Computed values

optB88-vdW//r2SCAN+rVV10 run on dried amorphous SiO2, with strained, exposed Si and 1.4 free OH per nm², reaction O-H* + Ge2H6 → O-GeH2(GeH3)* + H2, 1.45 nm² cell (remark: not checked against measurements; one patch of a glass that a learned potential made; the slab has a lower form) finished: reaction energy (from the separated reactants to the adsorbed products) = -0.77 eV, reaction energy (from the separated reactants to the separated products) = -0.68 eV, desorption energy of the gaseous product = 0.09 eV
r2SCAN+rVV10 run on TiN(111) ending in a complete oxygen layer at the would-be nitrogen sites, with every third O atom bonded to H, reaction O-H* + butanal → O-(butanal·H)*, A = 0.93 nm² per cell finished: H-O distance at the transition state (a bond that the reaction forms) = 1.11 Å, C-O distance at the transition state (a bond that the reaction forms) = 2.05 Å, O-H distance at the transition state (a bond that the reaction breaks) = 1.34 Å, lower bound on the transition state's imaginary frequency = 393 cm-1, zero-point correction to the transition-state energy (relative to the separated reactants) = 0.01 eV